DFT results

Q: What does r²SCAN give for an O atom (neighbours Ga at 1.93 Å (which has 4 O), Zn at 2.01 Å (5 O), Zn at 2.06 Å (4 O), In at 2.23 Å (6 O); 3.59 Å from the defect) at an O vacancy (charge +2; the missing O was bonded to 1 In and 3 Zn; nearest metals Zn at 2.0 Å, In at 2.2 Å, Zn at 2.4 Å, Zn at 2.7 Å and Zn at 3.3 Å) in a-InGaZnO$_4$ (remark: not checked against measurements; a learned potential made the glass; includes a lasting rearrangement of the glass; without the cell's charged background, about 0.2 eV higher per unit of positive charge; with the core hole its sign may differ)?
A: The O 1s binding energy shift without final-state effects, relative to the O average in the defect-free film is 0.54 eV and the O 1s binding energy shift without final-state effects, relative to the same atom in the absence of the defect is 0.51 eV.